Crystal; Space group; Theory; Result
Sc-Ni-Ru-Al compound ScNiRuAl; Pmmm, orthorhombic; r2SCAN meta-GGA; "width of hyperbolic range 0.00 eV; mean interband ε2 from 800 to 2500 nm 38"
Sc-Rh-Pt-In compound ScRhPtIn; I-4m2, tetragonal; r2SCAN meta-GGA; "electrons per atom (filled shells, In 5s) 1.2; band centre from the Fermi level (filled shells, In 5s) -6.68 eV; electrons per atom (filled shells, In 5p) 2.3; band centre from the Fermi level (filled shells, In 5p) -3.65 eV"